Computed values

monoclinic Rh2Pt5 (space group C2/m, no. 12), -1% [100] uniaxial strain by PET-OMAD-S (machine-learned potential) -> strain energy 1.034 meV per atom, uniaxial stress σ (positive in tension) -2.288 GPa
La4NiPdN4 (space group Cmmm), +1.2% biaxial strain in the (001) plane by r²SCAN -> strain energy 3.506 meV per atom, average in-plane normal stress (+ tensile, − compressive) 2.769 GPa
monoclinic ordered ZrPtTe1.5Se2.5 (space group Pm, no. 6), +1.6% [010] uniaxial strain by BEEF-vdW -> strain energy 1.890 meV per atom, uniaxial stress σ (positive in tension) 1.338 GPa
rhombohedral SrCaIrRh3 (space group R3m, no. 160), (11-20) biaxial strain, ε = +2% by PET-MAD-S 1.6 (machine-learned potential) -> strain energy 9.045 meV per atom, average in-plane normal stress (+ tensile, − compressive) 3.825 GPa
NiAs-type BaO, (11-20) biaxial strain, ε = -0.8% by CHGNet 0.3.0+D3(BJ) (machine-learned potential) -> strain energy 0.829 meV per atom, average in-plane normal stress (+ tensile, − compressive) -0.794 GPa
B1 YN, -0.75% [001] uniaxial strain by GGA-PBEsol -> strain energy 0.859 meV per atom, uniaxial stress σ (positive in tension) -2.464 GPa
tetragonal W2SO5 (space group P4mm, no. 99), [001]–[110] shear strain: +3.6% by GGA-PBEsol (remark: doubtful: it relaxed to a cell whose proportions differ from the given one's by over 8%) -> strain energy 0.572 meV per atom, τ_shear 0.289 GPa
monoclinic ZrO2 (space group P21/c), +4.5% shear strain between [100] and [010] by GGA-PBEsol -> strain energy 9.639 meV per atom, τ_shear 5.862 GPa
orthorhombic ordered ZnSn0.5Ge0.5N2 (space group Pmn21, no. 31), (010) biaxial strain, ε = +2.25% by PET-MAD-S 1.6 (machine-learned potential) -> strain energy 12.38 meV per atom, average in-plane normal stress (+ tensile, − compressive) 6.946 GPa
monoclinic ordered In0.25Ga0.5Al0.25As (space group Pm, no. 6), +0.75% [100] uniaxial strain by GGA-PBEsol -> strain energy 0.377 meV per atom, uniaxial stress σ (positive in tension) 0.713 GPa
tetragonal Ti5MoCo4 (space group P4/mmm, no. 123), (001) biaxial strain, ε∥ = +2.25%, ε⊥ = 0 by SevenNet-0 (machine-learned potential) -> strain energy 14.96 meV per atom, average in-plane normal stress (+ tensile, − compressive) 7.382 GPa
rhombohedral Ba2LaTaO6 (space group R-3, no. 148), +0.75% [1-100] uniaxial strain by MACE-MPA-0 (machine-learned potential) -> strain energy -0.434 meV per atom, uniaxial stress σ (positive in tension) 0.573 GPa
monoclinic Zr2NiS4 (space group Cm, no. 8), -1.5% [010] uniaxial strain by GFN1-xTB (tight binding) (remark: doubtful: it relaxed to a cell whose proportions differ from the given one's by over 8%) -> strain energy 0.897 meV per atom, uniaxial stress σ (positive in tension) -0.870 GPa
rhombohedral Co5In2Ni (space group R3m, no. 160), (10-10) biaxial strain, ε∥ = +2%, ε⊥ = 0 by PET-OMat-S (machine-learned potential) -> strain energy 9.648 meV per atom, average in-plane normal stress (+ tensile, − compressive) 5.276 GPa
trigonal V2WN3 (space group P3, no. 143), (0001) biaxial strain, ε = +1% by CHGNet 0.3.0 (machine-learned potential) -> strain energy 2.921 meV per atom, average in-plane normal stress (+ tensile, − compressive) 1.699 GPa
TaNi6Cd (space group P4/mmm), -1% biaxial strain in the (001) plane by SevenNet-l3i5 (machine-learned potential) -> strain energy 1.901 meV per atom, average in-plane normal stress (+ tensile, − compressive) -2.470 GPa